Relaxed structures from a DFT study of SiC (P63mc); wurtzite structure, in shear on (0001) along [1-100]

They can include metastable forms, forms that only their symmetry keeps from distorting, and reference structures, such as a clean host or a free molecule. Many lattices were held, and may come from another functional.

The crystal (SiC), relaxed in r2SCAN with its shear strain held at 35% and its other strains free:
{"group": "Cm", "cell": {"a": 5.139, "b": 3.086, "c": 5.38, "beta": 109.17}, "sites": [["C", "2a", 0.1894, 0.5, 0.3745], ["C", "2a", 0.2807, 0, 0.8669], ["Si", "2a", 0.1565, 0.5, 0.0057], ["Si", "2a", 0.3734, 0, 0.5069]]}

The crystal (SiC), relaxed in r2SCAN with its shear strain held at 33.25% and its other strains free:
{"group": "Cm", "cell": {"a": 5.143, "b": 3.1, "c": 5.35, "beta": 108.28}, "sites": [["C", "2a", 0.2089, 0.5, 0.1331], ["C", "2a", 0.3162, 0, 0.6257], ["Si", "2a", 0.1393, 0.5, 0.4927], ["Si", "2a", 0.3357, 0, 0.9945]]}

The crystal (SiC), relaxed in r2SCAN with its shear strain held at 31.5% and its other strains free:
{"group": "Cm", "cell": {"a": 5.152, "b": 3.105, "c": 5.321, "beta": 107.38}, "sites": [["C", "2a", 0.2033, 0.5, 0.1323], ["C", "2a", 0.3188, 0, 0.6256], ["Si", "2a", 0.1449, 0.5, 0.4931], ["Si", "2a", 0.333, 0, 0.995]]}

The crystal (SiC), relaxed in PBEsol with its shear strain held at 28% and its other strains free:
{"group": "Cm", "cell": {"a": 5.169, "b": 3.111, "c": 5.259, "beta": 105.6}, "sites": [["C", "2a", 0.1979, 0.5, 0.1321], ["C", "2a", 0.3226, 0, 0.6256], ["Si", "2a", 0.1492, 0.5, 0.493], ["Si", "2a", 0.3303, 0, 0.9953]]}

The crystal (SiC), relaxed in PBEsol with its shear strain held at 35% and its other strains free:
{"group": "Cm", "cell": {"a": 5.133, "b": 3.083, "c": 5.365, "beta": 109.24}, "sites": [["C", "2a", 0.1888, 0.5, 0.374], ["C", "2a", 0.2774, 0, 0.8633], ["Si", "2a", 0.1571, 0.5, 0.007], ["Si", "2a", 0.3767, 0, 0.5098]]}

The crystal (SiC), relaxed in PBEsol with its shear strain held at 33.25% and its other strains free:
{"group": "Cm", "cell": {"a": 5.134, "b": 3.097, "c": 5.337, "beta": 108.34}, "sites": [["C", "2a", 0.2123, 0.5, 0.1357], ["C", "2a", 0.3167, 0, 0.6261], ["Si", "2a", 0.1353, 0.5, 0.4907], ["Si", "2a", 0.3357, 0, 0.9935]]}

The crystal (SiC), relaxed in PBEsol with its shear strain held at 31.5% and its other strains free:
{"group": "Cm", "cell": {"a": 5.145, "b": 3.103, "c": 5.31, "beta": 107.43}, "sites": [["C", "2a", 0.207, 0.5, 0.1345], ["C", "2a", 0.3189, 0, 0.626], ["Si", "2a", 0.1407, 0.5, 0.4914], ["Si", "2a", 0.3334, 0, 0.9941]]}

The crystal (SiC), relaxed in RPBE with its shear strain held at 28% and its other strains free:
{"group": "Cm", "cell": {"a": 5.223, "b": 3.138, "c": 5.315, "beta": 105.57}, "sites": [["C", "2a", 0.1961, 0.5, 0.1311], ["C", "2a", 0.3222, 0, 0.6255], ["Si", "2a", 0.151, 0.5, 0.4936], ["Si", "2a", 0.3307, 0, 0.9959]]}

The crystal (SiC), relaxed in RPBE with its shear strain held at 35% and its other strains free:
{"group": "Cm", "cell": {"a": 5.188, "b": 3.114, "c": 5.43, "beta": 109.17}, "sites": [["C", "2a", 0.1892, 0.5, 0.3744], ["C", "2a", 0.2798, 0, 0.8664], ["Si", "2a", 0.1566, 0.5, 0.0059], ["Si", "2a", 0.3744, 0, 0.5074]]}

The crystal (SiC), relaxed in RPBE with its shear strain held at 33.25% and its other strains free:
{"group": "Cm", "cell": {"a": 5.188, "b": 3.127, "c": 5.399, "beta": 108.29}, "sites": [["C", "2a", 0.2097, 0.5, 0.1337], ["C", "2a", 0.3165, 0, 0.6258], ["Si", "2a", 0.1381, 0.5, 0.4922], ["Si", "2a", 0.3357, 0, 0.9944]]}

The crystal (SiC), relaxed in RPBE with its shear strain held at 31.5% and its other strains free:
{"group": "Cm", "cell": {"a": 5.2, "b": 3.132, "c": 5.37, "beta": 107.39}, "sites": [["C", "2a", 0.2046, 0.5, 0.1327], ["C", "2a", 0.3186, 0, 0.6257], ["Si", "2a", 0.1432, 0.5, 0.4927], ["Si", "2a", 0.3336, 0, 0.995]]}
